{"compound": "Be2SeS", "space_group": "P-4m2", "method": "BLYP", "max. Γ phonon freq. (computed cell) [cm⁻¹]": 615.7, "ΔE_mix vs. F-43m BeSe and F-43m BeS [meV/atom]": 17.66}
{"compound": "PbSiGe10", "space_group": "P1", "method": "vdW-DF", "ΔE_mix vs. P21 PbGe5 and P21 SiGe5 [meV/atom]": 18.77}
{"compound": "Ca3PbF8", "space_group": "Cmmm", "system": "Cl_{F} defect (next to 3 Ca, 6 F and 1 Pb), substituted fraction x = 1/16", "method": "DFT-PBEsol", "remark": "doubtful: it includes the strain energy of another functional's geometry", "energy of substitution [eV]": 3.1}
{"compound": "Ti2Al5", "space_group": "R-3m", "system": "neutral O_{i} defect, cell size N_atoms = 28", "method": "optB88-vdW", "average DOS within approximately ±0.4 eV of the Fermi level [states/eV per atom]": 0.647}
{"compound": "HfMoAs4", "space_group": "Cm", "method": "PET-MAD-S 1.6 (machine-learned potential)", "shear modulus (VRH average) [GPa]": 65.07, "Young's modulus (Voigt–Reuss–Hill average) [GPa]": 162.1, "Voigt-Reuss-Hill Poisson ratio ν_VRH": 0.245, "isotropic aggregate V_P [km/s]": 4.747, "polycrystalline transverse sound velocity [km/s]": 2.757, "θ_D from the mean sound velocity [K]": 344.0}
{"compound": "WMo2", "system": "thin (010)-oriented layer, ~9 Å slab cut parallel to the {110} planes of the cubic parent structure", "method": "DFT-r2SCAN", "average DOS within approximately ±0.2 eV of the Fermi level [states/eV per atom]": 0.827}
{"compound": "AgInTe2 (silver indium telluride)", "space_group": "R-3m", "system": "(11-20) surface, 6.3 Å thick film", "method": "MACE-MPA-0 (machine-learned potential)", "specific surface energy [J m-2]": 0.4}
{"compound": "ZrSe2", "space_group": "P21/c", "system": "Nb substituting for Zr, 25% Nb", "method": "DFT (LDA)", "remark": "doubtful", "M_tot per cell [μB]": 0.285, "maximum spin magnetic moment on a single atom [μB]": 0.170}
{"compound": "Rb3Bi (0001)", "space_group": "P63/mmc", "system": "5.8 Å thick film", "method": "optB86b-vdW", "conduction band minimum below the vacuum level [eV]": 2.2}
{"compound": "Zr3MoN4", "space_group": "P-6m2", "system": "Sn substituting for Zr (site 2 of 2), 1 in 12", "method": "DFT-PBE", "lattice parameter along the a axis [angstrom]": 3.111, "lattice parameter c [angstrom]": 11.19, "average distance from the impurity site to the 6 nearest atoms [angstrom]": 2.384, "relative change in volume per atom [%]": 1.279}
{"compound": "CsI (cesium iodide)", "space_group": "Fm-3m", "method": "DFT-PBE", "remark": "doubtful: it includes the strain energy of another functional's geometry", "formation energy [eV/atom]": -1.7, "experiment": "CsI (Pm-3m): formation enthalpy -83.91 kcal/mol (298 K)"}
{"compound": "HfTiN2", "space_group": "P3m1", "system": "O_{N} defect (site 4 of 6), doped with 5.56% oxygen", "method": "DFT-PBE", "average DOS within approximately ±0.4 eV of the Fermi level [states/eV per atom]": 0.366}
{"compound": "TaNbC2 (1 1 0)", "space_group": "P4/mmm", "system": "8.9 Å thick film", "method": "PET-OMat-S (machine-learned potential)", "specific surface energy [J m-2]": 1.1}
{"compound": "SnGe3Si8", "space_group": "P3m1", "system": "B_{Si} defect (site 4 of 8), substituted fraction x = 1/24", "method": "DFT-PBE", "energy of substitution [eV]": 0.7}
{"compound": "SrHg (1 1 0)", "space_group": "Pm-3m", "system": "14.2 Å thick film", "method": "DFT-PBE", "vacuum work function [eV]": 2.9}
{"compound": "WMoO6", "space_group": "Pm", "system": "ultrathin sheet, 1 layer thick", "method": "DFT-PBE", "remark": "doubtful", "valence band maximum below the vacuum level [eV]": 8.2}